Compound; System; Theory; Remark; ⁷¹Ga NMR quadrupolar coupling parameter C_Q [MHz]; Asymmetry parameter of the nuclear quadrupole interaction
amorphous In-Ga-Zn oxide (In:Ga:Zn = 10:1:1); "Ga atom (bonded to 4 O and 1 H; to 4 O without the defect; 1.64 Å from the defect) at an O vacancy holding two H (charge 0; as two H on metals; the missing O was bonded to 2 Ga and 1 Zn; nearest metals Ga at 1.6 Å, Ga at 2.1 Å, Zn at 2.1 Å, Ga at 3.2 Å and In at 3.5 Å)"; DFT-r2SCAN; "such values missed their lab check; a learned potential made the glass; includes a lasting rearrangement of the glass"; -11.1; 0.31